Simulation summary

BEEF-vdW predicts that Co5Al4Ge (space group P4/mmm) (remark: without LO-TO splitting) has an ω_max(Γ) of 367 1/cm.

HSE predicts that ordered BaZn0.5Cd0.5 (space group Fm-3m) (remark: without LO-TO splitting) has an ω_max(Γ) of 88 1/cm.

GGA-PBEsol gives TaNbTi (space group Imma) (on the lattice of TaNbMn) (remark: without LO-TO splitting) an ω_max(Γ) of 428 1/cm.

PET-OMAD-S+D3(BJ) (machine-learned potential) gives CsKCa2P2 (space group P4mm) (remark: without LO-TO splitting) an ω_max(Γ) of 265 1/cm.

vdW-DF3-opt2 gives CH4 (space group I-43m) (at 2 GPa) (remark: without LO-TO splitting) an ω_max(Γ) of 3106 1/cm.

GGA-PBEsol gives ScZrRu2 (space group P4/mmm) (remark: without LO-TO splitting) an ω_max(Γ) of 311 1/cm.

r²SCAN predicts that Ba2SrRuS6 (space group I4/m) (remark: without LO-TO splitting) has an ω_max(Γ) of 373 1/cm.

PET-OMat-S (machine-learned potential) predicts that WMnNiAl (space group F-43m) (+1.5% shear strain between [001] and [110]) (remark: without LO-TO splitting) has an ω_max(Γ) of 327 1/cm.

Stillinger-Weber (force field) gives Hg2ZnSeTe2 (space group Imm2) (remark: without LO-TO splitting) an ω_max(Γ) of 292 1/cm.

MACE-MPA-0 (machine-learned potential) predicts that La3Sb2S (space group P-3m1) (remark: without LO-TO splitting) has an ω_max(Γ) of 190 1/cm.

GGA-PBEsol predicts that TiMo2Cr (space group P4/mmm) (remark: without LO-TO splitting) has an ω_max(Γ) of 309 1/cm.

SevenNet-0 (machine-learned potential) predicts that HfPdAgAl (space group F-43m) (at 20 GPa) (remark: without LO-TO splitting) has an ω_max(Γ) of 287 1/cm.

r2SCAN+D3(BJ) predicts that Sn3TeSe5 (space group P3m1) (remark: without LO-TO splitting) has an ω_max(Γ) of 253 1/cm.

GGA-PBEsol gives MgPtTe (space group F-43m) (remark: without LO-TO splitting) an ω_max(Γ) of 227 1/cm.

GFN1-xTB (tight binding) predicts that TiMo2Se6 (space group P3m1) (remark: doubtful: it relaxed to a cell whose proportions differ from the given one's by over 8%; without LO-TO splitting) has an ω_max(Γ) of 281 1/cm.

optPBE-vdW predicts that Ca3SiO (space group Imma) (+2% biaxial strain in the (001) plane) (remark: without LO-TO splitting) has an ω_max(Γ) of 370 1/cm.

MACE-MPA-0 (machine-learned potential) gives KNa2BiBr6 (space group R3) (remark: without LO-TO splitting) an ω_max(Γ) of 158 1/cm.

CHGNet 0.3.0 (machine-learned potential) gives CaMnS2O8 (space group C2/m) (remark: without LO-TO splitting) an ω_max(Γ) of 1111 1/cm.

HSE gives HfNbNiSi3 (space group Amm2) (remark: without LO-TO splitting) an ω_max(Γ) of 391 1/cm.

GGA-PBEsol predicts that H4PbNCl3 (space group R3) (+1.12% shear strain between [1-100] and [0001]) (remark: without LO-TO splitting) has an ω_max(Γ) of 3288 1/cm.

r²SCAN predicts that GaAl2P3 (space group I-4m2) (at 2 GPa) (remark: without LO-TO splitting) has an ω_max(Γ) of 470 1/cm.

r²SCAN predicts that Ca3PCl3 (space group Cmmm) (remark: without LO-TO splitting) has an ω_max(Γ) of 277 1/cm.

PET-OMat-S (machine-learned potential) predicts that Ga3Al3N4As2 (space group P3m1) (remark: without LO-TO splitting) has an ω_max(Γ) of 688 1/cm.

r²SCAN gives BaLaH5 (space group C2/c) (remark: without LO-TO splitting) an ω_max(Γ) of 1197 1/cm.